Computed values

At the DFT-r2SCAN level, Fe3Al9Si (P6_3/mmc) shows a field gradient Vzz (Fe) of -2.83 ×10²¹ V/m², a field gradient's asymmetry (Fe) of 0.76, a field gradient Vzz (Si) of -3.51 ×10²¹ V/m² and a field gradient's asymmetry (Si) of 0.00.
According to DFT-r2SCAN, La2YAlC (P4/mmm) has a states at the Fermi level per eV per atom of its element (La 5d) of 0.35, a states at the Fermi level per eV per atom of its element (La 4f) of 0.054, a states at the Fermi level per eV per atom of its element (Y 4d) of 0.37, a states at the Fermi level per eV per atom of its element (Al 3p) of 0.45 and a states at the Fermi level per eV per atom of its element (C 2p) of 0.37.
At the DFT-r2SCAN level, Sc2HfCo2 (Cmmm) shows a net moment of 0.00 μB/atom.
At the DFT-r2SCAN level, Zr2Co5ZnB2 (P4/mbm) shows a nearest neighbours (Co–B) of 2.09 Å, a nearest neighbours (Zr–B) of 2.52 Å and a nearest neighbours (Co–Zn) of 2.55 Å.
At the DFT-r2SCAN level, LaYGaGe (Amm2) shows a field gradient Vzz (La) of -2.74 ×10²¹ V/m², a field gradient's asymmetry (La) of 0.76, a quadrupole coupling size (La) of 13.6 MHz, a highest NQR line (La) of 2.74 MHz, a field gradient Vzz (Y) of 1.04 ×10²¹ V/m² and a field gradient's asymmetry (Y) of 0.17.
At the r²SCAN+rVV10 level, Cs4TlBr6 (R-3) shows a nearest neighbours (Tl–Br) of 2.79 Å and a nearest neighbours (Cs–Br) of 3.51 Å.
At the r²SCAN+rVV10 level, C17H13F4NO (P-1) shows an electrons per atom (filled shells, N 2p) of 3.6, a band centre from the valence band top (filled shells, N 2p) of -3.61 eV, an electrons per atom (filled shells, F 2p) of 5.1 and a band centre from the valence band top (filled shells, F 2p) of -6.53 eV.
At the r²SCAN+rVV10 level, C7H13N3O3 (P2_1) shows a mean Bader charge (C) of 0.77 e, a mean Bader charge (H) of 0.17 e, a mean Bader charge (O) of -1.26 e and a mean Bader charge (N) of -1.25 e.
At the DFT-r2SCAN level, GdCoH6 (R-3m) shows a volume of 7.5 Å³/atom.
According to DFT-r2SCAN, TiNiZnIn (F-43m) has an interband ε2 (0.5 eV) of 5.2, an interband ε2 (0.75 eV) of 14, an interband ε2 (1 eV) of 26, an interband ε2 (1.25 eV) of 30, an interband ε2 (1.5 eV) of 18 and an interband ε2 (2 eV) of 13.
At the DFT-r2SCAN level, Ce2Pt2Cd (P4/mbm) shows a nearest neighbours (Ce–Pt) of 2.91 Å and a nearest neighbours (Pt–Cd) of 3.06 Å.
According to r²SCAN shifted to the HSE06 gap, Rb2Li2ThO4 (C2/m) has a refractive index at long wavelengths of 1.78, an electronic permittivity of 3.17, a refractive index at 589 nm of 1.81, a birefringence at long wavelengths of 0.043, a birefringence at 589 nm of 0.046 and a Abbe number of 42.